Computed values

According to rev-vdW-DF2, an ordered monolayer of the amine C18H39N (R-NH2 → RNH2*, R = octadecyl) on bare monoclinic ZrO2(001) (remark: this kind of calculation missed its lab check; at one density or more, includes a rearrangement of the surface) has a coverage Γ with the lowest energy per adsorbed molecule (2.48 or 3.73) of 3.73 molecules/nm².